{"compound": "Co at the symmetric Σ11 (113)[1-10] tilt GB in face-centered cubic Ir", "system": "1.17 solute atoms/nm²", "method": "PBEsol", "remark": "the same calculation in r2SCAN missed its lab check", "strongest-binding-site segregation energy, relative to the most stable site in bulk Ir (negative if bound) [eV]": -0.11}